Relaxed structures from a DFT study of interstitial O near the interface of Hf0.5Zr0.5O2/SiO2 on Si(001)

They can include metastable forms and reference structures, such as a clean host or a free molecule. Learned potentials proposed many of the starting structures, and made any amorphous part.

A periodic cell (H4Hf17O130Si122Zr16), relaxed in r2SCAN:
289
Lattice="10.8885 0 0 0 10.8885 0 1.0861 -0.355 38.0228" pbc="T T T"
O 2.865 2.702 0.138
O 8.332 8.083 0.205
Si 4.035 3.836 0.291
Si 9.467 9.248 0.272
Si 1.597 1.71 0.408
Si 2.013 7.026 0.373
Si 4.118 9.361 0.421
Si 7.212 6.944 0.505
Si 7.516 1.777 0.563
Si 9.192 3.553 0.604
Si 0.253 8.123 1.544
Si 2.834 0.025 1.609
Si 8.486 -0.004 1.715
Si 5.682 2.757 1.653
Si 3.031 5.438 1.724
Si 8.32 5.355 1.802
Si 5.644 8.166 1.75
Si 0.11 2.735 1.854
Si 4.282 1.347 2.975
Si 9.8 6.763 3
Si 1.544 9.501 3.001
Si 1.571 4.125 3.075
Si 4.353 6.771 3.132
Si 7.046 9.542 3.053
Si 9.794 1.263 3.195
Si 6.94 4.07 3.164
Si 5.639 -0.006 4.388
Si 2.942 2.704 4.38
Si 8.361 2.67 4.447
Si 0.226 5.455 4.446
Si 8.418 8.132 4.373
Si 2.925 8.155 4.391
Si 5.656 5.432 4.54
Si 0.268 10.802 4.496
Si 1.621 1.334 5.793
Si 6.995 1.323 5.79
Si 4.267 4.042 5.81
Si 9.749 4.053 5.783
Si 1.584 6.806 5.789
Si 7.074 6.799 5.81
Si 4.3 9.505 5.77
Si 9.751 9.458 5.802
Si 8.376 -0.046 7.123
Si 0.23 2.687 7.141
Si 5.652 2.689 7.149
Si 2.923 5.429 7.145
Si 5.677 8.151 7.146
Si 2.966 -0.023 7.167
Si 8.408 5.409 7.171
Si 0.221 8.117 7.172
Si 4.331 1.335 8.535
Si 9.735 1.314 8.486
Si 7.021 4.036 8.509
Si 1.579 4.068 8.508
Si 4.313 6.763 8.501
Si 9.765 6.759 8.549
Si 1.587 9.485 8.508
Si 7.045 9.501 8.519
Si 11.075 -0.067 9.843
Si 5.713 -0.017 9.883
Si 2.971 2.733 9.857
Si 8.37 2.659 9.867
Si 5.666 5.395 9.871
Si 11.112 5.389 9.905
Si 2.967 8.133 9.864
Si 8.389 8.126 9.89
Si 1.577 1.329 11.1
Si 9.709 4.02 11.228
Si 1.606 6.769 11.229
Si 7.016 6.754 11.232
Si 4.369 9.489 11.204
Si 7.05 1.315 11.307
Si 4.344 4.049 11.29
Si 9.727 9.487 11.281
Si 2.984 0.031 12.423
Si 11.086 2.595 12.484
Si 8.348 5.388 12.601
Si 2.988 5.457 12.613
Si 5.706 8.13 12.62
Si 11.127 8.117 12.591
Si 8.354 -0.085 12.713
Si 5.705 2.681 12.693
Si 1.57 3.989 13.749
Si 1.691 9.541 13.765
Si 9.748 6.746 13.935
Si 4.304 1.253 13.953
Si 9.804 1.253 13.984
Si 4.298 6.857 14.031
Si 7.036 4.06 14.096
Si 7.017 9.426 14.148
Si 2.665 2.461 15.11
Si 10.967 5.133 15.092
Si 0.6 0.112 15.204
Si 3.319 8.683 15.207
Si 8.762 2.901 15.262
Si 5.115 10.331 15.252
Si 5.864 5.732 15.355
Si 8.257 7.799 15.439
O 1.584 1.345 15.609
O 9.889 4.024 15.712
O 7.082 6.727 15.821
H 0.891 5.784 16.141
O 3.096 3.19 16.497
O 8.239 2.148 16.624
O 11.328 10.207 16.635
H 5.393 -0.136 16.656
O 5.048 5.424 16.74
O 2.533 8.488 16.665
O 8.99 8.132 16.882
Si 1.418 9.276 17.558
O 6.505 3.625 17.812
O 10.054 5.92 17.876
Si 2.57 3.322 18.024
Si 7.861 2.778 18.071
O 1.069 3.982 18.058
Si 5.298 4.654 18.137
Si 9.836 7.503 18.123
O 11.279 8.235 18.269
O 9.215 3.541 18.574
Si 10.52 4.545 18.631
O 2.478 1.879 18.729
O 3.844 4.128 18.682
O 2.261 10.13 18.662
O 7.339 1.686 19.126
O 5.945 5.593 19.289
O 8.997 7.705 19.53
Si 2.103 0.577 19.591
O 11.39 0.59 19.915
O 6.333 10.219 19.984
O 8.896 -0.036 20.129
O 10.786 4.918 20.162
Si 7.387 0.557 20.262
Si 10.31 -0.121 20.835
Si 6.367 5.382 20.835
O 2.923 0.579 20.978
Si 9.212 8.1 21.08
O 10.489 9.129 21.125
O 7.849 4.905 21.25
Hf 5.898 8.973 21.419
O 5.291 4.331 21.486
O 6.269 6.888 21.46
O 3.213 5.899 21.695
O 7.209 1.099 21.759
Zr 9.86 4.628 21.855
O 4.038 8.401 21.92
O 7.913 8.752 21.881
O 9.504 6.885 22.121
O 10.169 2.773 22.211
O 2.895 3.25 22.221
Si 3.888 4.518 22.235
O 1.466 7.838 22.231
O 10.54 0.211 22.399
Si 2.942 7.315 22.421
O 5.215 10.495 22.669
Hf 3.218 1.162 22.867
O 11.419 5.087 23.196
Zr 7.638 6.758 23.256
Zr 11.543 9.363 23.278
O 2.471 10.086 23.431
Hf 6.537 0.966 23.651
O 1.559 1.857 23.695
O 4.927 2.13 23.67
O 6.489 5.195 23.812
Hf 10.363 1.715 23.867
O 3.822 4.773 23.878
O 8.894 5.007 23.939
O 5.873 7.771 23.98
O 8.329 2.085 24.078
O 3.304 7.338 24.092
Hf 1.846 3.896 24.174
Zr 4.404 9.322 24.221
O 10.688 -0.159 24.81
Zr 10.438 6.116 24.808
O 8.691 7.544 24.812
O 11.458 7.942 24.768
O 6.281 10.217 24.917
Zr 7.519 3.75 25.012
Hf 5.048 6.079 24.98
O 3.754 0.447 25.155
O 10.982 3.214 25.245
O 1.393 5.562 25.577
O 6.549 1.748 25.677
O 2.697 3.107 25.9
O 5.61 4.173 25.871
Zr 4.581 2.354 26.018
Hf 2.149 7.394 26.077
O 3.72 8.838 26.122
O 6.682 6.375 26.352
O 3.786 6.126 26.553
O 8.637 9.809 26.593
O 9.753 6.08 26.68
Zr 6.813 -0.199 26.827
Hf 8.286 7.655 26.834
Hf 10.529 10.556 26.813
O 7.994 3.815 26.937
O 1.48 0.896 26.95
O 1.249 9.2 26.952
Zr 3.011 10.54 27
O 9.947 1.585 27.093
Hf 0.905 2.83 27.144
O 4.77 0.784 27.472
O 6.513 8.832 27.647
Zr 6.464 4.947 27.869
O 1.884 6.957 28.123
O 4.966 3.402 28.154
O 9.908 7.967 28.163
O 7.353 1.136 28.273
O 10.393 4.008 28.261
O 2.271 3.785 28.369
Hf 8.876 2.586 28.457
Zr 3.273 5.549 28.528
O 7.962 6.207 28.595
Hf 9.896 5.926 28.851
O 5.175 6.355 28.919
O 10.583 10.41 28.931
O 2.753 9.754 28.979
Zr 11.656 8.587 29.071
Zr 5.651 1.823 29.288
O 0.873 1.933 29.45
O 7.245 3.505 29.458
Hf 5.765 8.3 29.462
O 5.444 10.474 29.779
O 3.731 1.518 29.949
O 11.061 6.964 30.213
Hf 2.345 2.968 30.274
O 9.226 1.952 30.354
O 2.955 5.08 30.436
O 7.352 8.168 30.481
Hf 3.624 10.382 30.606
Zr 10.859 0.545 30.67
O 9.505 4.729 30.811
O 4.397 8.463 30.958
O 11.73 9.406 30.993
O 5.796 2.58 31.319
Zr 7.88 3.294 31.483
O 1.964 0.891 31.679
O 1.021 3.738 31.691
Si 10.545 4.542 32.026
Si 7.683 8.435 32.039
O 3.442 3.363 32.189
O 7.065 5.008 32.163
Hf 11.136 7.892 32.235
O 2.372 7.237 32.329
O 9.147 7.888 32.314
O 9.849 0.177 32.389
O 7.441 9.997 32.354
Zr 2.483 5.199 32.542
Si 4.803 2.626 32.612
O 7.739 1.744 32.712
O 11.191 5.842 32.721
O 3.206 9.858 32.765
O 6.478 7.649 32.891
Si 8.363 0.289 33.002
O 4.274 1.125 32.98
O 4.717 5.976 33.046
Hf 4.039 7.971 33.035
Si 2.751 0.499 33.069
O 9.748 3.61 33.133
Si 6.362 5.989 33.203
O 5.419 3.347 33.94
O 11.187 8.736 34.03
O 1.928 0.79 34.392
O 2.418 5.226 34.504
O 8.203 0.08 34.62
O 7.173 5.859 34.612
Si 9.972 3.448 34.793
O 3.392 7.644 34.896
O 11.497 2.89 35.14
O 8.779 2.515 35.323
O 9.249 7.476 35.341
O 3.47 2.565 35.417
O 9.629 4.919 35.357
Si 1.946 1.966 35.521
Si 5.096 2.824 35.467
Si 2.431 6.478 35.53
Si 10.745 8.15 35.458
Si 7.79 1.26 35.643
O 6.181 1.598 35.618
Si 8.481 6.066 35.566
O 11.812 6.993 35.831
O 5.427 3.827 36.712
O 10.8 9.232 36.7
O 1.86 1.272 36.985
O 2.872 5.893 36.983
O 8.156 0.789 37.135
O 7.872 5.981 37.07
H 5.859 9.576 37.236
H 10.761 3.622 37.296
O 4.125 7.869 37.965

A periodic cell (H8Hf34O261Si244Zr32), relaxed in HSE06:
579
Lattice="10.8885 10.8885 0 -10.8885 10.8885 0 1.0861 -0.355 38.0228" pbc="T T T"
O -2.558 8.105 0.219
O -8.027 13.607 0.158
O 2.862 13.607 0.162
O -2.559 18.992 0.218
Si -1.418 9.26 0.276
Si -6.852 14.732 0.294
Si 4.036 14.732 0.298
Si -1.42 20.148 0.273
Si 1.602 1.721 0.421
Si 2.014 7.048 0.383
Si -6.773 9.385 0.442
Si 4.115 9.383 0.441
Si 1.603 12.608 0.424
Si 2.015 17.938 0.383
Si -3.675 6.965 0.507
Si -3.677 17.852 0.504
Si -1.704 3.566 0.629
Si -3.377 12.678 0.586
Si 7.512 12.678 0.587
Si -1.705 14.454 0.627
Si 0.251 8.14 1.556
Si -8.054 10.937 1.631
Si 2.835 10.936 1.632
Si 0.251 19.03 1.555
Si 3.031 5.452 1.726
Si -2.402 10.897 1.724
Si 8.486 10.896 1.723
Si -5.212 13.662 1.669
Si 5.677 13.662 1.671
Si 3.03 16.342 1.726
Si -2.571 5.378 1.813
Si -5.245 8.183 1.757
Si 5.643 8.183 1.757
Si -2.572 16.266 1.811
Si 0.109 2.752 1.861
Si 0.108 13.641 1.861
Si -1.094 6.786 3.006
Si -9.355 9.527 3.006
Si 1.534 9.527 3.007
Si -6.612 12.261 2.988
Si 4.276 12.26 2.989
Si -1.095 17.675 3.003
Si 1.565 4.149 3.075
Si -6.541 6.792 3.133
Si 4.347 6.791 3.134
Si -3.848 9.562 3.056
Si 7.039 9.562 3.057
Si 1.564 15.038 3.075
Si -1.099 1.283 3.198
Si -3.959 4.101 3.167
Si -1.099 12.173 3.199
Si -3.959 14.988 3.167
Si -2.535 2.699 4.442
Si 0.218 5.479 4.448
Si -7.972 8.182 4.391
Si -2.478 8.156 4.378
Si 2.917 8.182 4.392
Si -5.254 10.907 4.391
Si 5.634 10.907 4.392
Si -7.955 13.62 4.386
Si -2.535 13.588 4.443
Si 2.932 13.621 4.386
Si 0.217 16.368 4.446
Si -2.477 19.044 4.378
Si -5.242 5.459 4.544
Si -10.628 10.827 4.502
Si 0.261 10.828 4.502
Si -5.241 16.347 4.544
Si -1.153 4.082 5.778
Si 4.256 4.073 5.811
Si -3.828 6.827 5.809
Si 1.572 6.837 5.786
Si -6.599 9.534 5.765
Si -1.148 9.489 5.802
Si 4.289 9.535 5.767
Si -3.902 12.243 5.785
Si 6.986 12.244 5.785
Si -9.279 12.251 5.793
Si 1.61 12.252 5.793
Si -1.151 14.971 5.778
Si 4.255 14.962 5.81
Si -3.826 17.715 5.81
Si 1.573 17.724 5.784
Si -1.147 20.376 5.802
Si 0.216 2.718 7.136
Si 2.913 5.463 7.141
Si -5.224 8.182 7.143
Si 5.665 8.183 7.142
Si -2.522 10.877 7.12
Si 8.367 10.877 7.118
Si -5.246 13.607 7.146
Si 0.217 13.608 7.138
Si 5.64 13.609 7.146
Si 2.913 16.352 7.142
Si -2.494 5.44 7.169
Si 0.21 8.149 7.171
Si -7.933 10.896 7.164
Si 2.955 10.898 7.166
Si -2.491 16.327 7.17
Si 0.212 19.036 7.17
Si -1.17 1.353 8.479
Si -3.887 4.074 8.502
Si 1.562 4.105 8.493
Si -6.591 6.801 8.496
Si -1.143 6.798 8.541
Si 4.298 6.801 8.494
Si -9.313 9.519 8.503
Si -3.859 9.538 8.507
Si 1.573 9.522 8.503
Si 7.031 9.539 8.506
Si -1.169 12.242 8.48
Si -6.57 12.256 8.528
Si 4.316 12.26 8.53
Si -3.882 14.959 8.503
Si 1.564 14.994 8.497
Si -1.137 17.683 8.542
Si 2.955 2.773 9.838
Si 0.171 10.86 9.835
Si 11.06 10.859 9.831
Si 2.954 13.664 9.847
Si -5.24 5.436 9.867
Si 0.209 5.431 9.889
Si 5.652 5.435 9.862
Si -7.933 8.171 9.865
Si -2.522 8.167 9.884
Si 2.954 8.172 9.861
Si 8.373 8.168 9.878
Si -5.191 10.903 9.876
Si 5.697 10.905 9.874
Si -2.533 13.587 9.864
Si 8.349 13.587 9.858
Si 0.215 16.318 9.896
Si 1.563 1.37 11.076
Si 1.561 12.259 11.082
Si -1.204 4.075 11.201
Si -3.902 6.806 11.224
Si 1.586 6.81 11.217
Si 6.997 6.805 11.215
Si -6.531 9.525 11.204
Si 4.357 9.524 11.199
Si -1.193 14.959 11.211
Si 1.59 17.699 11.227
Si 4.32 4.092 11.268
Si -1.182 9.529 11.268
Si 9.71 9.53 11.267
Si -3.857 12.237 11.294
Si 7.028 12.241 11.293
Si 4.318 14.985 11.281
Si 0.174 2.644 12.435
Si -7.919 10.967 12.406
Si 2.968 10.962 12.405
Si 0.18 13.527 12.458
Si -2.557 5.449 12.579
Si 2.968 5.501 12.599
Si -5.207 8.171 12.64
Si 0.217 8.158 12.577
Si 5.691 8.168 12.623
Si -2.546 16.344 12.576
Si 2.969 16.397 12.619
Si 0.222 19.054 12.582
Si -2.555 10.839 12.707
Si 8.333 10.842 12.698
Si -5.208 13.611 12.662
Si 5.678 13.61 12.67
Si 1.533 4.034 13.706
Si -9.22 9.6 13.748
Si 1.671 9.583 13.739
Si 1.541 14.923 13.728
Si -1.165 6.803 13.928
Si -6.608 12.198 13.932
Si 4.278 12.189 13.934
Si 9.783 12.205 13.93
Si -1.157 17.7 13.934
Si 4.269 6.899 14.03
Si -1.1 12.189 13.951
Si -3.87 15.003 14.026
Si 7.006 15.008 14.043
Si -6.634 6.919 14.062
Si 7.004 9.469 14.143
Si -3.884 9.467 14.156
Si 2.623 2.516 15.072
Si 0.045 5.171 15.062
Si 2.626 13.39 15.087
Si 0.045 16.064 15.072
Si 0.562 0.183 15.163
Si -2.165 2.96 15.196
Si 3.291 8.738 15.192
Si -7.611 8.778 15.226
Si -5.788 10.398 15.233
Si 5.095 10.38 15.225
Si 0.573 11.041 15.176
Si -2.164 13.849 15.198
Si -5.042 5.767 15.344
Si 5.862 5.758 15.319
Si -2.647 7.833 15.471
Si 8.239 7.847 15.464
O 1.563 1.393 15.6
O 1.559 12.267 15.59
O -1.044 4.073 15.666
O -1.046 14.965 15.669
O -3.827 6.758 15.801
O 7.067 6.761 15.77
H 0.834 5.797 16.143
H 0.827 16.693 16.158
O 3.043 3.325 16.416
O -2.738 13.107 16.534
O 8.175 13.084 16.533
O 3.039 14.146 16.462
O 0.385 10.231 16.591
H -5.507 10.826 16.633
H 5.373 10.798 16.628
O 0.32 21.145 16.566
O 5.125 5.402 16.726
O 2.509 8.564 16.651
O 5.091 16.293 16.744
O 2.497 19.557 16.696
O -1.944 8.113 16.937
O -1.989 19.02 16.949
Si 1.36 9.32 17.533
Si 1.29 20.265 17.542
O 6.462 14.449 17.891
Si 2.577 3.397 17.962
O -0.84 5.939 17.977
Si -3.044 13.628 18.034
Si 7.851 13.629 18.021
Si 2.541 14.247 17.997
O -4.43 14.455 17.954
O -0.886 16.842 17.971
O 1.058 3.998 18.082
Si 5.3 4.672 18.147
O 1.038 14.898 18.075
Si 5.283 15.522 18.144
Si -1.074 7.528 18.188
O 0.372 8.254 18.242
Si -1.112 18.431 18.193
O 0.334 19.153 18.22
O -1.682 3.514 18.5
O -1.687 14.407 18.503
O 3.809 4.232 18.637
Si -0.395 4.522 18.64
O 2.155 10.19 18.65
O -8.24 12.81 18.589
Si -0.413 15.431 18.636
O -8.927 10.279 18.704
O 2.518 12.795 18.677
O 3.805 15.054 18.654
O -3.441 12.398 18.98
O 7.445 12.439 19.008
O -4.989 5.55 19.328
O 5.911 5.616 19.314
Si -8.841 11.666 19.539
O -1.862 7.761 19.611
Si 2.065 11.533 19.561
O -1.876 18.683 19.632
O 0.541 1.268 19.913
O -4.445 10.076 19.921
O 0.492 11.718 19.902
O 6.618 10.135 20.01
O -0.184 4.772 20.214
Si -3.482 11.364 20.205
O -0.168 15.727 20.196
O -1.932 10.853 20.32
Si 7.505 11.481 20.293
O 9.096 11.176 20.478
Si -4.543 5.214 20.849
Si -4.534 16.164 20.836
O -7.975 11.509 20.887
O 2.905 11.468 20.93
Si -0.678 11.602 20.965
Si -0.522 1.056 21.084
O -3.087 4.594 21.138
O -3.078 15.562 21.138
Si -1.683 8.04 21.202
Si -1.7 18.961 21.225
Hf -4.945 8.812 21.329
Hf 5.962 8.863 21.345
O -1.246 13.176 21.297
O -4.559 6.696 21.527
O 6.318 6.749 21.531
O -0.471 8.972 21.545
O -5.609 15.11 21.475
O 5.257 15.073 21.503
O -3.836 12.021 21.627
O -0.513 19.902 21.59
O 3.252 5.809 21.729
O 7.054 12.136 21.688
O 3.228 16.666 21.735
Zr -1.171 4.512 21.837
Zr -1.155 15.493 21.824
O -0.87 2.449 21.909
O -6.775 8.251 21.937
O 4.116 8.295 21.974
O -3.041 8.617 21.991
O 7.841 8.641 22.037
O -1.561 6.644 22.083
O -1.559 17.571 22.106
O 2.86 3.189 22.208
Si 3.891 4.414 22.242
O 1.532 18.616 22.205
O 1.527 7.705 22.25
O -0.387 13.659 22.349
O 2.829 14.059 22.253
Si 3.87 15.28 22.269
O 0.124 0.322 22.379
Si 3.001 7.224 22.45
O -0.183 11.196 22.448
Si 2.989 18.093 22.437
O -5.507 10.28 22.619
O 5.374 10.323 22.635
Hf -7.754 11.963 22.794
Hf 3.133 11.958 22.844
O 0.392 4.816 23.184
Zr 0.649 9.259 23.19
O 0.443 15.871 23.215
Zr 0.679 20.157 23.159
Zr -3.307 6.672 23.349
O -8.318 10.007 23.315
O 2.521 10.005 23.333
Zr -3.308 17.579 23.367
Hf -4.307 11.753 23.542
Hf 6.571 11.783 23.584
O -5.995 12.838 23.59
O 4.883 12.869 23.631
O 1.586 1.857 23.754
O 1.576 12.685 23.818
O 3.847 4.629 23.899
O -4.424 5.058 23.873
O 3.825 15.517 23.92
O -4.42 15.955 23.867
Hf -0.458 1.592 23.98
O -2.037 4.914 23.964
O -2.476 12.882 23.994
O 8.403 12.91 24.044
O -2.029 15.824 23.974
O 3.34 7.234 24.117
O -5.02 7.643 24.085
O 5.871 7.654 24.106
Hf -0.462 12.43 24.144
O 3.328 18.125 24.104
Hf 1.849 3.859 24.219
Zr -6.468 9.23 24.172
Zr 4.423 9.233 24.183
Hf 1.804 14.75 24.218
O 0.573 7.85 24.736
O 0.582 18.772 24.734
Zr -0.462 6.048 24.782
O -2.173 7.476 24.821
O -0.199 10.573 24.847
O 10.622 10.681 24.796
Zr -0.455 16.97 24.796
O -2.176 18.38 24.842
O -4.648 10.187 24.922
O 6.243 10.192 24.941
Hf 5.039 5.96 25.044
Zr -3.377 14.541 25.043
Hf 5.034 16.849 25.04
O -7.179 11.242 25.119
O 3.716 11.235 25.112
Zr 7.507 14.545 25.071
O 0.115 3.102 25.307
O 0.114 14.038 25.331
O 1.384 5.503 25.504
O -4.307 12.603 25.544
O 1.386 16.408 25.546
O 6.571 12.611 25.578
Zr -6.344 13.111 25.749
Zr 4.533 13.132 25.775
O 2.713 3.035 25.94
O 2.698 13.933 25.955
O -5.296 14.938 25.968
O 5.586 14.947 25.984
Hf 2.148 7.34 26.079
O -7.185 8.805 26.088
O 3.699 8.799 26.091
Hf 2.15 18.236 26.08
O -4.186 6.302 26.378
O 6.699 6.302 26.382
O 3.76 6.066 26.574
O -2.277 9.774 26.578
O 8.624 9.786 26.595
O 3.773 16.971 26.582
O -1.104 6.03 26.658
O -1.111 16.924 26.681
Hf -2.587 7.607 26.831
Hf 10.535 10.475 26.843
Zr -4.074 10.66 26.798
Zr 6.827 10.666 26.814
O 1.466 0.81 26.922
Hf 8.302 7.61 26.851
Hf -0.362 10.422 26.879
O 1.457 11.691 26.936
O -2.897 14.655 26.945
O 1.269 20.042 26.945
O -2.899 3.781 26.969
O 1.285 9.137 26.958
Zr -7.865 10.501 26.976
Zr 3.021 10.501 26.975
O -0.963 12.365 27.044
O -0.943 1.503 27.124
Hf 0.933 2.748 27.209
Hf 0.951 13.639 27.229
O -6.168 11.806 27.386
O 4.703 11.812 27.396
O -4.37 8.829 27.622
O 6.524 8.831 27.628
Zr -4.381 15.832 27.939
Zr -4.386 4.955 27.95
O 1.898 6.888 28.122
O -0.91 7.965 28.087
O 1.916 17.806 28.129
O -0.933 18.834 28.123
O -3.613 12.045 28.219
O 7.275 12.063 28.233
O -0.494 3.955 28.264
O -0.503 14.821 28.261
O 2.256 3.78 28.389
Hf -2.01 13.399 28.426
O 2.254 14.689 28.401
Hf 8.879 13.427 28.459
O -5.966 14.576 28.508
O 4.918 14.577 28.511
Zr 3.365 5.489 28.564
O -2.857 6.208 28.601
Zr 3.363 16.399 28.57
O -2.871 17.079 28.616
Hf -0.926 5.896 28.812
Hf -0.937 16.77 28.823
O -5.672 6.429 28.923
O 5.21 6.422 28.915
O 10.614 10.36 28.934
O -8.119 9.74 28.958
O 2.778 9.731 28.959
O -0.268 10.358 28.955
Zr 0.837 8.533 29.067
Zr 0.814 19.426 29.059
Zr -5.277 12.794 29.256
Zr 5.612 12.804 29.265
O 0.911 1.892 29.44
O 0.925 12.782 29.432
Hf 5.782 8.35 29.462
Hf -5.101 8.359 29.463
O -3.577 14.362 29.458
O 7.3 14.383 29.48
O -5.475 10.49 29.699
O 5.415 10.486 29.701
O -7.145 12.413 29.954
O 3.747 12.414 29.966
O 0.173 6.96 30.195
O 0.182 17.837 30.197
Hf 2.357 2.977 30.28
O -1.629 12.772 30.318
O 9.251 12.782 30.342
Hf 2.368 13.873 30.285
O 2.902 5.107 30.447
O -3.497 8.235 30.46
O 7.385 8.231 30.461
O 2.918 15.999 30.455
Hf -7.266 10.387 30.591
Hf 3.628 10.384 30.595
Zr 0.006 11.404 30.668
Zr 10.883 11.397 30.658
O -1.334 4.676 30.827
O -1.333 15.559 30.831
O -6.455 8.504 30.975
O 4.432 8.498 30.977
O 0.904 9.377 30.978
O 0.886 20.266 30.971
O -5.037 13.416 31.318
O 5.85 13.419 31.329
Zr -2.961 14.154 31.468
Zr 7.925 14.157 31.487
O 1.977 0.871 31.674
O 1.064 3.702 31.736
O 1.979 11.762 31.682
O 1.066 14.592 31.732
Si -0.3 4.516 32.045
Si -3.161 8.439 32.023
Si 7.724 8.435 32.023
Si -0.297 15.402 32.05
O 3.511 3.392 32.144
O -3.797 4.965 32.177
Hf 0.284 7.882 32.232
O 3.51 14.28 32.154
O -3.798 15.845 32.167
Hf 0.28 18.766 32.226
O 2.413 7.228 32.34
O -1.702 7.883 32.285
O 2.412 18.119 32.34
O -1.706 18.764 32.282
O -3.406 9.987 32.392
O 7.48 9.981 32.397
O -0.995 11.034 32.375
O 9.887 11.03 32.373
Zr 2.523 5.198 32.552
Si -6.049 13.505 32.594
Si 4.838 13.506 32.604
Zr 2.524 16.09 32.555
O 0.354 5.832 32.699
O -3.068 12.626 32.706
O 7.814 12.623 32.718
O 0.354 16.717 32.704
O -7.663 9.86 32.771
O 3.234 9.859 32.774
O -4.36 7.628 32.853
O 6.527 7.62 32.853
O 4.758 5.978 33.044
Hf -6.816 7.977 33.036
Hf 4.077 7.972 33.037
Si -2.47 11.168 33.012
Si 8.416 11.164 33.016
O -6.614 12.022 32.967
O 4.277 12.023 32.978
O 4.758 16.874 33.048
Si -8.126 11.383 33.067
Si 2.767 11.381 33.073
O -1.096 3.612 33.168
Si -4.486 5.979 33.193
Si 6.403 5.97 33.187
O -1.089 14.495 33.17
O -5.453 14.215 33.935
O 5.436 14.219 33.943
O 0.31 8.73 34.025
O 0.306 19.615 34.02
O 1.94 0.801 34.386
O 1.942 11.684 34.392
O 2.454 5.245 34.506
O 2.457 16.135 34.508
O -3.679 5.869 34.604
O -2.627 10.982 34.631
O 8.263 10.978 34.636
O -3.676 16.746 34.597
Si -0.884 3.452 34.825
Si -0.881 14.338 34.826
O 3.435 7.653 34.899
O 3.433 18.547 34.899
O 0.638 2.894 35.176
O 0.641 13.779 35.179
O -1.608 7.473 35.346
O -2.074 13.406 35.347
O 8.814 13.406 35.346
O -1.61 18.358 35.343
O 3.497 2.545 35.423
O -1.241 4.92 35.384
O 3.497 13.432 35.428
O -1.238 15.806 35.386
Si 1.97 1.957 35.532
Si 2.467 6.496 35.53
Si -0.119 8.155 35.459
Si 1.972 12.843 35.536
Si -5.768 13.696 35.464
Si 5.121 13.695 35.469
Si 2.467 17.388 35.531
Si -0.121 19.042 35.455
Si -2.385 6.073 35.574
O -4.673 12.482 35.607
O 6.216 12.481 35.61
Si -2.385 16.957 35.571
Si -3.064 12.153 35.653
Si 7.826 12.152 35.654
O 0.961 7.012 35.824
O 0.96 17.9 35.823
O -0.073 9.23 36.705
O -5.447 14.693 36.715
O 5.442 14.693 36.719
O -0.077 20.117 36.702
O 1.888 1.258 36.99
O 2.893 5.921 36.989
O 1.889 12.143 36.994
O 2.893 16.813 36.99
O -3.008 6.006 37.07
O -3.011 16.893 37.067
O -2.727 11.695 37.154
O 8.163 11.697 37.155
H -0.145 3.633 37.319
H -5.04 9.603 37.254
H 5.849 9.598 37.252
H -0.144 14.521 37.318
O -6.773 7.903 37.992
O 4.114 7.901 37.992
